Simulation summary

Formula; Symmetry; Functional; Density of states within about 0.2 eV of the Fermi level [states/eV per atom]
Ti3Mo2Pt; P4/mmm, tetragonal; PBEsol; 0.984